{"compound": "trigonal Cu₃In intermetallic", "space_group": "P3̄m1", "system": "at 2 GPa", "method": "PBE+SOC", "density of states within about 0.2 eV of the Fermi level [states/eV per atom]": 0.294, "mean Fermi velocity [10⁵ m/s]": 8.393}
{"compound": "trigonal tantalum niobium carbide Ta₂Nb₄C₃", "space_group": "P3̄m1", "system": "-0.75% uniaxial strain along [1-100]", "method": "LAK", "remark": "doubtful", "density of states within about 0.2 eV of the Fermi level [states/eV per atom]": 0.240}
{"compound": "cubic platinum silicide PtSi", "space_group": "Fm3̄m", "system": "at 12 GPa", "method": "GGA-PBEsol", "density of states within about 0.2 eV of the Fermi level [states/eV per atom]": 0.386, "mean Fermi velocity [10⁵ m/s]": 10.04, "enthalpy relative to the Pnma structure [meV/atom]": 421.2}
{"compound": "orthorhombic FeCo₃ intermetallic", "space_group": "Cmmm", "system": "+2.25% uniaxial strain along [001], other dimensions held", "method": "BLYP", "density of states within about 0.2 eV of the Fermi level [states/eV per atom]": 1.103, "mean Fermi velocity [10⁵ m/s]": 2.883, "spin polarisation near the Fermi level [%]": -72.77, "largest spin moment on one atom [μB]": 2.596, "energy relative to the unstrained cell [meV/atom]": 4.520, "uniaxial stress, positive in tension [GPa]": 5.367}